Within SevenNet-0 (machine-learned potential), TaNbO4 [P21/c] (ε_[100] = -1.5%, uniaxial) is found to have a volume of 12 Å³ per atom.

PbRhPAs [P3m1] was studied in DFT (r2SCAN), where its volume equals 24 Å³ per atom.